First-principles data

r2SCAN ΔSCF on r2SCAN+rVV10 geometries run on hydroxylated monoclinic HfO2(-111), with 2.3 terminal OH and 2.3 bridging OH per nm², surface O atom (bonded to 3 Hf, and to Co of the adsorbate; 1.2 Å below the adsorbate-free surface's top heavy atom) beside the adsorbed product of the step Co(CO)3(NO) → Co(CO)2(NO)* + CO, coverage 0.76 per nm² (remark: its lab check passed, but had no case like this; the product may have lower forms) finished: O 1s BE shift from the substrate line (initial-state part only) = 0.51 eV
r2SCAN ΔSCF on r2SCAN+rVV10 geometries run on pristine hexagonal La2O3(0001), surface O atom (bonded to H and 3 La; donating an H bond to Cl; 0.4 Å above the adsorbate-free surface's top heavy atom) beside reacted HCl (split into Cl (on La) and H (on O)), coverage 0.83 per nm² (remark: its lab check passed, but had no case like this; the substrate's O line converged slowly; other products may be lower) finished: O 1s BE shift from the substrate line (initial-state part only) = 1.26 eV